DFT results

compound  system  method  remark  shortest adsorbate–surface C–Y distance [Å]  shortest adsorbate–surface H–Y distance [Å]  shortest adsorbate–surface Pt–O distance [Å]  largest Pt-C bond length change, adsorbed minus free molecule [Å]  largest C-C bond length change upon adsorption [Å]  largest C-H bond length change, adsorbed minus free molecule [Å]
Pt(MeCp)Me3 adsorbed on bare bixbyite Y2O3(111)  coverage 0.52 per nm², intact  r2SCAN+rVV10  partly dissociated, with a bond stretched by over 18%  2.76  2.51  2.10  2.485  -0.023  0.017